orthorhombic TaRu (Cmmm, #65) was studied in r2SCAN, where its lattice parameter a equals 6.117 Å, its lattice parameter b equals 6.781 Å, its unit-cell parameter c equals 3.033 Å, its ρ_calc equals 14.89 g/cm3 and its mean NN distance equals 2.703 Å. In experiments on TaRu (L1_0, P4/mmm), the density is 14.83 g/cm³.